First-principles data

| Crystal | Space group | System | Method | Mean LTC at 300 K and 20 nm grain size from BTE calculations with the HSE06 hybrid functional after changing one element's atomic mass [W m⁻¹ K⁻¹] |
|---|---|---|---|---|
| cubic AlN | #216 | temperature: 300, grain: 20, mass of: Al, mass: 40.1 | Boltzmann equation in the hybrid HSE06, with Al's mass set to 40.1 | 31.43 |
| calcite-type AlBO3 | - | temperature: 300, grain: 20, mass of: B, mass: 27.0 | Boltzmann equation in the hybrid HSE06, with B's mass set to 27 | 14.11 |